{"compound": "BeHg4Se5", "space_group": "I-4", "system": "(001) biaxial strain, ε = +2%", "method": "r2SCAN", "strain perpendicular to the (001) plane [%]": -2.714}
{"compound": "Sc2ZrIn", "space_group": "P4/mmm", "system": "(001) biaxial strain, ε = -2%", "method": "r2SCAN", "strain perpendicular to the (001) plane [%]": 3.025}
{"compound": "Pb4SSe2Te", "space_group": "P4/mmm", "system": "(001) biaxial strain, ε = -1%", "method": "r2SCAN", "strain perpendicular to the (001) plane [%]": 0.166}
{"compound": "ScAlN2", "space_group": "P-4m2", "system": "(001) biaxial strain, ε = -1%", "method": "r2SCAN", "strain perpendicular to the (001) plane [%]": 1.180}
{"compound": "Hf2Si", "space_group": "I4/mcm", "system": "(001) biaxial strain, ε = -1.2%", "method": "r2SCAN", "strain perpendicular to the (001) plane [%]": 0.645}
{"compound": "Al3P2Sb", "space_group": "I-4m2", "system": "(001) biaxial strain, ε = +2%", "method": "r2SCAN", "strain perpendicular to the (001) plane [%]": -2.016}
{"compound": "Ni2B", "space_group": "I4/mcm", "system": "(001) biaxial strain, ε = -1%", "method": "r2SCAN", "strain perpendicular to the (001) plane [%]": 0.940}
{"compound": "BeGaAlTe4", "space_group": "I-4", "system": "(001) biaxial strain, ε = +1.6%", "method": "HSE06", "strain perpendicular to the (001) plane [%]": -1.317}
{"compound": "GeSiC2", "space_group": "P-4m2", "system": "(001) biaxial strain, ε = +1.2%", "method": "r2SCAN", "strain perpendicular to the (001) plane [%]": -0.807}
{"compound": "GeSi7", "space_group": "I-42m", "system": "(001) biaxial strain, ε = +3%", "method": "r2SCAN", "strain perpendicular to the (001) plane [%]": -2.194}
{"compound": "Zn2SnSiN4", "space_group": "I-4", "system": "(001) biaxial strain, ε = -2%", "method": "r2SCAN", "strain perpendicular to the (001) plane [%]": 2.230}
{"compound": "Hf3Si2", "space_group": "P4/mbm", "system": "(001) biaxial strain, ε = +1%", "method": "r2SCAN", "strain perpendicular to the (001) plane [%]": -1.091}
{"compound": "AgBiF4", "space_group": "I41/amd", "system": "(001) biaxial strain, ε = +0.8%", "method": "HSE06", "strain perpendicular to the (001) plane [%]": -0.652}
{"compound": "Mg2Zn3O5", "space_group": "I4/mmm", "system": "(001) biaxial strain, ε = +2%", "method": "r2SCAN", "strain perpendicular to the (001) plane [%]": -1.778}
{"compound": "BaSb2O6", "space_group": "P4/mmm", "system": "+2% biaxial strain in the (001) plane", "method": "r2SCAN", "strain perpendicular to the (001) plane [%]": -1.115}
{"compound": "Cd2SSe", "space_group": "I41/amd", "system": "(001) biaxial strain, ε = +1.5%", "method": "r2SCAN", "strain perpendicular to the (001) plane [%]": -1.136}
{"compound": "SrNi2Si2", "space_group": "I4/mmm", "system": "-1.2% biaxial strain in the (001) plane", "method": "r2SCAN", "strain perpendicular to the (001) plane [%]": 1.499}
{"compound": "Cu2HgSiSe4", "space_group": "I-42m", "system": "(001) biaxial strain, ε = -1.5%", "method": "HSE06", "strain perpendicular to the (001) plane [%]": 1.917}
{"compound": "ScSnTe", "space_group": "P4/nmm", "system": "+1% biaxial strain in the (001) plane", "method": "PBEsol", "strain perpendicular to the (001) plane [%]": -0.657}
{"compound": "Cr4Ru", "space_group": "I4/m", "system": "(001) biaxial strain, ε = -1%", "method": "r2SCAN", "strain perpendicular to the (001) plane [%]": 0.790}
{"compound": "HfTiZnIn", "space_group": "P4mm", "system": "(001) biaxial strain, ε = -1.2%", "method": "r2SCAN", "strain perpendicular to the (001) plane [%]": 1.355}
{"compound": "Y2ScInN4", "space_group": "P4/mmm", "system": "(001) biaxial strain, ε = -1%", "method": "r2SCAN", "strain perpendicular to the (001) plane [%]": 0.608}
{"compound": "AlB4N5", "space_group": "I-4m2", "system": "-2.25% biaxial strain in the (001) plane", "method": "r2SCAN", "strain perpendicular to the (001) plane [%]": 1.065}
{"compound": "FeCo2Sb", "space_group": "I4/mmm", "system": "(001) biaxial strain, ε = -1%", "method": "PBEsol", "strain perpendicular to the (001) plane [%]": 1.310}